First-principles data

Ni2Si [Pnma], Ta on Ni's site, the lowest of the inequivalent sites, rich limits set by the pure elements or spontaneous vacancies, ignoring other compounds; PBEsol on r2SCAN geometries (remark: not checked against measurements); heat of solution of bulk tantalum at the Ni-rich limit 1.29 eV; heat of solution of bulk tantalum at the Si-rich limit 0.35 eV
Ru interstitial in a-Y2O3, net charge +2, Fermi energy at midgap, cell average over ground-state sites; DD-PBE0 on r2SCAN geometries (remark: not checked against measurements; a learned potential made the glass; the glass settled further in some cells); insertion energy relative to an isolated Ru atom -3.90 eV
Mo2C [Pbcn], K substitutional on Mo; r²SCAN (remark: not checked against measurements); solution energy of K relative to bulk K and bulk Mo 5.74 eV
TiAlN2 [I41/amd], Re on Ti's site, an ordered alloy; optB86b-vdW on r2SCAN geometries (remark: not checked against measurements); solution energy of Re relative to bulk Re and bulk Ti 4.06 eV
Ru interstitial in a-As2Se3, net charge -1, Fermi energy at midgap, cell average over ground-state sites; r²SCAN (remark: not checked against measurements; a learned potential made the glass; the guest binds to a flaw of the glass in some cells); solution energy referenced to bulk Ru -0.29 eV; insertion energy relative to an isolated Ru atom -6.56 eV
MoC [P-6m2], interstitial Na atom; optB86b-vdW on r2SCAN geometries (remark: not checked against measurements); solution energy of Na relative to bulk Na 10.37 eV
IrSi [Pnma], Hf substitutional on Si; optB86b-vdW on r2SCAN geometries (remark: not checked against measurements); solution energy of Hf relative to bulk Hf and bulk Si 0.52 eV
Ti5Si3 [P63/mcm], F trapped at a vacancy of Ti, the lowest of the inequivalent Ti sites, F next to 5 Ti, including the vacancy's formation, F taken from HF with release of H2, removed Ti referred to the pure element; r2SCAN+rVV10 on rescaled r2SCAN geometries (remark: not checked against measurements; a site further from the vacancy may bind it more); solution energy without ZPE correction 1.55 eV; dissolution energy with r2SCAN zero-point correction 1.48 eV
Ni2Al3 [P-3m1], Be substitutional on Al, lowest of the nonequivalent sites, elemental-reference or zero-vacancy-energy bounds for the rich limits, equilibrium with other compounds disregarded; PBEsol on r2SCAN geometries (remark: not checked against measurements); heat of solution of bulk beryllium at the Ni-rich limit -0.11 eV; heat of solution of bulk beryllium at the Al-rich limit 0.93 eV
Ni3Si [Pm-3m], interstitial Au atom; optB86b-vdW on r2SCAN geometries (remark: not checked against measurements; it pushes an atom of Ni off its site); solution energy of Au relative to bulk Au 4.34 eV
TaN [P-62m], Cd substitutional on N, chemical potentials bounded by the elemental phases or spontaneous vacancy formation, competing compounds not considered; optB86b-vdW on r2SCAN geometries (remark: not checked against measurements; may not be converged with the cell's size); heat of solution of bulk cadmium at the Ta-rich limit 8.75 eV; heat of solution of bulk cadmium at the N-rich limit 11.43 eV
one Ag interstitial in carbon-doped oxide (SiCOH) with a methyl-to-Si ratio of 1/3, net charge +1, Fermi energy at midgap, cell average over ground-state sites; HSE06 on r2SCAN geometries (remark: not checked against measurements; the glass is a bond-switching model); insertion energy relative to an isolated Ag atom -0.67 eV